Computed values

| Formula | System | Theory | Remark | Result |
|---|---|---|---|---|
| surface reaction Ni(tmeda)Cl<sub>2</sub>(a) + Al(C<sub>2</sub>H<sub>5</sub>)<sub>2</sub>(a) → Ni(tmeda)Cl(a) + Al(C<sub>2</sub>H<sub>5</sub>)<sub>2</sub>Cl(a) on a slab of Al-terminated NiAl(100) | tmeda: tetramethylethylenediamine | harmonic transition-state theory on optB88-vdW//rev-vdW-DF2 | the same calculation in rev-vdW-DF2 missed its lab check on barriers; further bonds break past the saddle | base-10 logarithm of the per-site forward rate constant in s⁻¹ at 200 °C and unit coverages 9.0; base-10 logarithm of the per-site forward rate constant in s⁻¹ at 300 °C and unit coverages 9.5; base-10 logarithm of the per-site forward rate constant in s⁻¹ at 400 °C and unit coverages 9.9; log₁₀(k_−1/s⁻¹), reverse step, per site with θ = 1 for each reacting adsorbate, T = 300 °C 9.1 |
| reaction MoCp(CO)2(NO)* → MoCp(CO)2* + NO* on Mo(321) precovered with 10.8 NH per nm² | slab cell with a surface area of 1.67 nm² | harmonic transition-state theory on rev-vdW-DF2 | this method missed its lab check on clean surfaces' barriers; the surface itself rearranges; an adsorbed state may be short-lived; it may split as it lands; the barrier may be far too high, as the path may not begin at the reactant's lowest pose; only an estimate, as no saddle converged; may be too fast, as any rise to the separated fragments isn't counted | base-10 logarithm of the forward reaction rate constant in s⁻¹ at 200 °C 2.2; base-10 logarithm of the forward reaction rate constant in s⁻¹ at 300 °C 3.6; base-10 logarithm of the forward reaction rate constant in s⁻¹ at 400 °C 4.5 |